When Co2LaF7 (space group P2_1) is calculated with r²SCAN+U, the net magnetic moment μ is 0.00 μB per atom.

When PbSnSe3 (space group P21/m) is calculated with r²SCAN+rVV10, the net magnetic moment μ is 0.00 μB per atom.

We ran r2SCAN on Cr6C (space group C2/m) (remark: the magnetic order is undecided) and found that its net magnetic moment μ is 0.07 μB per atom.

When Ir2CoMn (space group C2/m) is calculated with r2SCAN, the net magnetic moment μ is 0.90 μB per atom.